Within HSE06, Cu on Hf's site in monoclinic HfO2 [P21/c] (charge +1, spin 1, about C1 symmetry, nucleus: Hf with 7 O at 2.03 to 2.32 Å, 2.32 Å from the atom with the most spin) (remark: a lower, rearranged state exists; the ground state is unsure) is found to have a spin density integrated over the atom's Voronoi cell of -0.015 electrons, a s-projected spin magnetization within the atom's PAW sphere of -0.001 electrons, a PAW-sphere p spin population of the atom of -0.001 electrons and an integrated d spin density inside the atomic PAW sphere of -0.016 electrons.

A substitutional Hf impurity at the Si site (HfSi) in beta-trisilicon tetranitride (charge -1, spin 1/2, about Cs symmetry, nucleus: Si with 4 N at 1.65 to 1.75 Å, 3.06 Å from the atom with the most spin, mean of 2 alike) was studied in r2SCAN on HSE06 geometries, where its spin density integrated over the atom's Voronoi cell equals 0.015 electrons.

Within r2SCAN on HSE06 geometries, P on C's site next to a vacancy of C in 4H-SiC [P63mc] (4H polytype, charge +2, spin 1/2, on the quasi-cubic site of C and the quasi-cubic site of C, about C1 symmetry, nucleus: C with 4 Si at 1.87 to 1.90 Å, 4.96 Å from the atom with the most spin, mean of 2 alike) is found to have a spin density integrated over the atom's Voronoi cell of 0.033 electrons.

Within DD-PBE0 on HSE06 geometries, Ti on Hf's site in HfZrO4 [Pc] (polar orthorhombic phase, Hf and Zr in alternate (001) planes, charge +1, spin 1/2, about C1 symmetry, nucleus: Hf with 7 O at 2.02 to 2.52 Å, 4.66 Å from the atom with the most spin) (remark: a lower, rearranged state exists) is found to have a spin density integrated over the atom's Voronoi cell of 0.001 electrons.

Within DD-PBE0 on HSE06 geometries, the Si vacancy (VSi) in zinc-blende SiGe (an ordered alloy, charge -1, spin 3/2, about Td symmetry, nucleus: Si with 4 Ge at 2.40 to 2.41 Å, 6.17 Å from the atom with the most spin, mean of 12 alike) is found to have a spin density integrated over the atom's Voronoi cell of 0.018 electrons.

The N–N complex (N$_{\mathrm{i}}$–N$_{\mathrm{i}}$) in alpha-gallium mononitride (charge +1, spin 1/2, about C1 symmetry, nucleus: Ga with 4 N at 1.85 to 2.01 Å and 2 Ga at 2.72 to 2.73 Å, 1.85 Å from the atom with the most spin) was studied in PBEsol on HSE06 geometries, where its spin density integrated over the atom's Voronoi cell equals 0.010 electrons.

Within PBEsol on HSE06 geometries, Ag on Si's site in diamond cubic Si [Fd-3m] (charge -1, spin 1, about C3v symmetry, nucleus: Si with 4 Si at 2.35 to 2.36 Å, 6.02 Å from the atom with the most spin, mean of 3 alike) (remark: the ground state is unsure) is found to have a spin density integrated over the atom's Voronoi cell of 0.021 electrons.

The H–H complex (H$_{\mathrm{i}}$–H$_{\mathrm{i}}$) in rutile (titanium(IV) oxide) (charge 0, spin 1, about C1 symmetry, nucleus: Ti with 6 O at 1.98 to 2.04 Å, with the most spin) was studied in HSE06, where its spin density integrated over the atom's Voronoi cell equals 0.732 electrons, its s-projected spin magnetization within the atom's PAW sphere equals 0.007 electrons, its PAW-sphere p spin population of the atom equals 0.006 electrons and its integrated d spin density inside the atomic PAW sphere equals 0.713 electrons.

Within DD-PBE0 on HSE06 geometries, the C–vacancy complex (CSi–VSi) in alpha-quartz silicon(IV) oxide [No. 154] (charge -3, spin 1/2, about C1 symmetry, nucleus: Si with 4 O at 1.60 to 1.64 Å, 1.6 Å from the atom with the most spin) (remark: HSE06, which gave the structure, may spread the hole too far) is found to have a spin density integrated over the atom's Voronoi cell of 0.003 electrons.

Within HSE06, a substitutional P impurity at the Si site (PSi) in hafnon (hafnium(IV) silicate) (charge -2, spin 1/2, about C1 symmetry, nucleus: Hf with 8 O at 2.03 to 2.29 Å, 3.47 Å from the atom with the most spin) (remark: this charge is never the stable one) is found to have a spin density integrated over the atom's Voronoi cell of 0.004 electrons and an integrated d spin density inside the atomic PAW sphere of 0.005 electrons.

A substitutional Fe impurity at the Si site (FeSi) in sinoite (disilicon dinitride oxide) (charge -2, spin 2, about C1 symmetry, nucleus: Si with 1 O at 1.56 Å and 3 N at 1.74 to 1.75 Å, 3.13 Å from the atom with the most spin) was studied in DD-PBE0 on HSE06 geometries, where its spin density integrated over the atom's Voronoi cell equals 0.010 electrons.

An indium–phosphorus divacancy (VIn–VP) in zinc-blende indium monophosphide [No. 216] (charge +1, spin 1/2, about Cs symmetry, nucleus: P with 3 In at 2.51 to 2.53 Å, 3.98 Å from the atom with the most spin, mean of 2 alike) was studied in HSE06, where its spin density integrated over the atom's Voronoi cell equals 0.025 electrons, its s-projected spin magnetization within the atom's PAW sphere equals 0.003 electrons and its PAW-sphere p spin population of the atom equals 0.012 electrons.